First-principles data

crystal & symmetry & functional & F K-edge XLD [Mb] & Bethe-Salpeter exciton binding energy E$_{b}$ of the first F 1s absorption peak [eV] \\
\hline
NF3 & I-43m & BSE on r²SCAN & 0.00 & 8.6 \\